Task: estimate the r2SCAN result for Pb4S4SnTe [R3m].
Answer: volume 27.7 Å³/atom